## cubic ordered Ga0.25In0.75N (P-43m, #215), Cd_{Ga}, substitution level 1/4
PBE results
unit cell dimension a: 4.951 Å
mean dopant–neighbour distance over the 4 closest atoms: 2.265 Å
lattice volume change on a per-atom basis: 2.157 %

## chalcopyrite beryllium silicon nitride(110) surface (I-42d, #122), 10.1 Å slab
rSCAN results
remark: doubtful: it includes the strain energy of another functional's geometry
γ_surf: 2.66 J m⁻²

## orthorhombic NbWSi4(100) surface (Cmmm, #65), 9.1 Å slab
PBEsol results
density of electronic states g(E) within roughly 0.2 eV on either side of the Fermi level: 0.564 states/eV per atom

## monoclinic In2AlN2As (Pm, #6), Zn_{Al} (site 1 of 2), substitution level 1/4
PBEsol results
unit cell dimension a: 6.456 Å
cell length b: 3.485 Å
cell length c: 9.041 Å
mean dopant–neighbour distance over the 3 closest atoms: 2.171 Å
lattice volume change on a per-atom basis: 0.138 %

## monoclinic ordered Mg0.5Zn0.5WO4 (P2, #3), Cl_{O} (site 4 of 4), substitution level 1/16
PBEsol0 results
remark: doubtful
calculated widest band gap in the vicinity of the Fermi level: 2.608 eV

## hexagonal niobium monophosphide (P-6m2, #187), O_{i}^{0}, Nb-rich case, periodic cell with 36 atoms
PBEsol results
E_f: -1.77 eV

## orthorhombic TiTa3Mo4 (Cmm2, #35)
r2SCAN results
density of electronic states g(E) within roughly 0.4 eV on either side of the Fermi level: 0.833 states/eV per atom

## orthorhombic Si4CGe3 (Amm2, #38), P_{C}, substitution level 1/4
PBEsol results
density of electronic states g(E) within roughly 0.4 eV on either side of the Fermi level: 0.147 states/eV per atom